Computed values

[PBEsol on r²SCAN geometries] W (Pm3̄n), Ru diffusion by exchange with a vacancy, occupying the W lattice site, associated with a missing W atom (remark: the same calculation in r2SCAN missed its lab check on differences between solutes): activation energy of diffusion with equilibrium vacancies = 6.63 eV, activation energy of diffusion at a fixed vacancy concentration = 2.87 eV
[DD-PBE0] F occupying the oxygen site in amorphous 1:3:6 In-Ga-Zn oxide, Fermi level at the conduction band edge, reference states ½F₂ and ½O₂, oxygen site with original nearest neighbors Ga (1.83 Å) and Zn (1.94, 1.94, 2.40 Å) (remark: a learned potential made the glass; not checked against measurements; one site in one model): formation energy (charge +1) = -0.05 eV, formation energy (charge -1) = 0.32 eV
[PBEsol ΔSCF on r²SCAN+rVV10 geometries] bare Si(111), with adatoms and rest atoms (2×2), surface Si atom (bonded to 4 Si; 1.8 Å below the surface's top heavy atom; one of 9 alike) (remark: the real surface's full reconstruction is left out): core-level Si 2p3/2 binding energy (from the vacuum level, calibrated to one measured line) = 104.29 eV, core-level Si 2p3/2 binding-energy shift (relative to the substrate's own line) = 0.07 eV
[DFT-PBEsol] polar orthorhombic (Pca21) Hf0.5Zr0.5O2 with uncompensated vacancies on 6.25% of the O sites, stress-free, one quasi-random Hf16Zr16O60 cell, single domain, axis 1 the long one and 3 along the polarization as counted from fluorite (remark: not checked against measurements): piezoelectric constant d33 = -6.2 pm/V, piezoelectric constant d31 = -0.6 pm/V, piezoelectric constant d32 = -1.9 pm/V, piezoelectric constant d15 = -2.1 pm/V, piezoelectric constant d24 = 8.4 pm/V, piezoelectric constant d33,f of a clamped film (along c) = -7.18 pm/V
[transition-state theory on rev-vdW-DF2//r²SCAN+rVV10 (no better than guessing on published processes)] bare W(110) versus amorphous Si3N4 with 4.3 NH2 and 4.3 NH per nm², initial uptake of Hf(NO3)4 after the inhibitor aniline (100 Pa; a layer with a one-molecule gap in each cell wherever it stays), precursor at 10 Pa (remark: this method missed its lab check on sticking probabilities; first steps on ideal surfaces, not a film's selectivity; one patch of a glass that a learned potential made; the slab has a lower form; this approach missed its lab check on selectivity; uptake on Si3N4 may be too high; uptake on W(110) may be too high): log10 of the uptake rate on W(110) over that on Si3N4 (250 °C) = 2.7, log10 of the uptake rate on W(110) over that on Si3N4 (350 °C) = 3.4
[r²SCAN+rVV10] AbC AcB-stacked antiparallel bilayer HfSe₂, under -2% biaxial strain, stacking listed bottom to top, anions in uppercase (remark: not checked against measurements): interlayer spacing between the facing atomic planes = 3.203 Å, electrostatic potential step (vacuum above minus below) = 71.1 mV, interlayer shear mode of rigid layers = 11.4 cm-1, interlayer breathing mode of rigid layers = 26.2 cm-1, mean electrostatic potential at the upper layer's atoms minus the lower's = 60.3 mV, electron transfer from the lower layer to the upper = -1.66 ×10¹² cm⁻²
[DFT-HSE06] alpha-Al₂O₃, C_Al, charge 0, spin 1/2, about C3 symmetry, nucleus: C with 3 O at 1.40 Å, part of the defect and with the most spin: principal ¹³C hyperfine value (smallest in size) = 464 MHz, principal ¹³C hyperfine value (middle in size) = 464 MHz, principal ¹³C hyperfine value (largest in size) = 710 MHz, core-polarization part of the isotropic ¹³C hyperfine coupling = -86.7 MHz
[PBE0-D3(BJ)] gas-phase reaction Ag(hfac)(C2Me2) → Ag(hfac) + butyne, C2Me2: 2-butyne, butyne: 2-butyne, hfac: hexafluoroacetylacetonato: Ag-C distance to the leaving ligand in the reactant = 2.205 Å, total Wiberg-Mayer bond order to the leaving ligand = 0.51, Bader charge on the leaving ligand in the reactant = 0.13 e, electronic dissociation energy to unrelaxed fragments = 144 kJ/mol
[r²SCAN+rVV10] a 6-atom Cu cluster on bare CoSi2(111), ending in a Si-Co-Si trilayer, unreacted with the surface (remark: this method missed its lab check): energy of the heaped or upright form less the flat-lying form = 1.19 eV
[ωB97M-V/C-PCM//B3LYP-D4] the aqueous cleavage of the Si-Si bond of Si(SiH3)2(OH)-SiH3 (a cluster model of silicon) by water, 6 further explicit waters, in pure water, associative path (remark: this method missed its lab check; the change with temperature is unreliable): log10 of the Eyring rate per bond in s⁻¹ (80 °C, in pure water) = -4.0, log10 of the Eyring rate per bond in s⁻¹ (160 °C, in pure water) = -2.8
[PBEsol ΔSCF on r²SCAN+rVV10 geometries] α-cristobalite SiO₂ (101) with silanol number α_OH = 4.9 nm⁻² (single silanols), O atom (in a molecule with no bond to the surface; bonded to H and S; donating an H bond to O) of intact adsorbed MeSO3H, adsorbed at an areal density of 0.61/nm² (remark: not checked against measurements): core-level O 1s binding-energy shift (relative to O bonded to H and S in gaseous MeSO3H) = -1.14 eV
[DFT-r2SCAN] amorphous InGaZnO₄ with a low mass density of 4.75 g cm⁻³, O atom (bonded to 2 Ga and 1 Zn; 2.94 Å from the defect) at interstitial H (charge -1; as H on metal; nearest metals Ga at 1.7 Å, Zn at 1.7 Å, Zn at 3.4 Å, In at 3.6 Å and Zn at 3.6 Å) (remark: not checked against measurements; a learned potential made the glass; usually not the lowest form at this charge; without the cell's charged background, about 0.2 eV higher per unit of positive charge; with the core hole its sign may differ): initial-state O 1s binding-energy shift (relative to its element's mean in the defect-free film) = -0.36 eV, initial-state O 1s binding-energy shift (relative to the same atom without the defect) = -0.61 eV